Crystal	Symmetry	System	Functional	Result
defect chalcopyrite HgIn2Te4	I-4, tetragonal	temperature: 300, carriers: electrons, doping: 19	r2SCAN	mobility of electrons at 300 K by AMSET along the second-best axis 542 cm²/(V s); share of polar phonons in the pure crystal's scattering of electrons at 300 K 97 %; rate at which polar phonons scatter electrons in the pure crystal at 300 K 30.8 per ps; mobility with 10¹⁹ electrons per cm³ at 300 K by AMSET 581 cm²/(V s); conductivity with 10¹⁹ electrons per cm³ at 300 K by AMSET 931 S/cm; electrons' deformation potential 3.8 eV
tetragonal bismuth oxybromide	-	temperature: 300, carriers: electrons, doping: 19	r2SCAN	mobility of electrons at 300 K by AMSET along the second-best axis 39 cm²/(V s); share of polar phonons in the pure crystal's scattering of electrons at 300 K 98 %; rate at which polar phonons scatter electrons in the pure crystal at 300 K 138.9 per ps; mobility with 10¹⁹ electrons per cm³ at 300 K by AMSET 56 cm²/(V s); conductivity with 10¹⁹ electrons per cm³ at 300 K by AMSET 89 S/cm; peak figure of merit with electrons at 300 K for an assumed lattice 0.14